ωB97M-V//ωB97X-D3(BJ) gives the gas-phase abstraction PtCl2(CO)2 + GeH3 → PtCl(CO)2 + GeH3Cl (remark: this method missed its lab check on activation energies; strong spin-orbit coupling is left out) an enthalpy of activation at 298 K (doublet pathway, from separated reactants) of -29.1 kJ mol⁻¹.